[HSE06+D3] PbSnS2 in Pmn2_1: theoretical energy gap = 1.43 eV; vs experiment: PbSnS2 (Pnma): optical gap = 1.05 eV
[r2SCAN] Ca2Mg2Zn15 in R-3m, (0001) face (remark: on the CaZn6 side of (0001), next to Ca, Mg and Zn): final-state energy for N2 dissociation onto adjacent sites (r2SCAN) = -0.53 eV
[r2SCAN] GdPb3 in Pm-3m: average vacancy-set energy = 0.27 eV
[r2SCAN] HfTaMn in Imma (remark: the magnetic order is undecided): total magnetic moment per atom = 0.22 μ_B/atom
[r2SCAN] C6H9AsO6 in R3c: shear modulus of elasticity = 3 GPa, elastic modulus (E) = 8 GPa
[the RPA on parting layers (on PBEsol's orbitals, with r2SCAN+rVV10's spacing and relaxation)] ZnRe2O8 in P-3m1: RPA exfoliation energy = 20.7 meV/Å^2
[r2SCAN] MnNiAl2 in I4/mmm, (103) face: surface formation energy = 1.72 J/m^2
[r2SCAN] AgIn3P2Te2 in P-4m2, (001) face (remark: on (001), next to Ag and Te): final-state energy for H2 dissociation onto adjacent sites (r2SCAN) = 1.80 eV